Compound; Symmetry; System; Method; Remark; Result; experiment
β-Si3N4; -; -; GGA-PBE; -; "unit-cell parameter a 7.661 angstrom; unit-cell parameter c 2.925 angstrom; ρ_calc 3.134 g/cc; average nearest-neighbor distance ⟨dNN⟩ 1.744 angstrom; shortest Si–neighbor distance in the first coordination shell 1.742 angstrom; maximum first-shell Si–neighbour separation r_max 1.748 angstrom"; a = 7.608, c = 2.91 Å (β), density 3.2 g/cm³ (β, whisker)
MgSnO2; P21/m, no. 11; -1% uniaxial deformation along [010]; GGA-PBEsol; -; electron effective mass 0.63 m_e; -
TiSn3S8; Cmmm, no. 65; at p = 1.5 GPa; r²SCAN; -; average DOS within approximately ±0.4 eV of the Fermi level 0.317 states/eV per atom; -
SnGeO4; Cmmm; +4.5% uniaxial strain along [100], other dimensions held; LDA; without LO-TO splitting; highest-frequency Γ mode without LO–TO splitting 763 cm⁻¹; -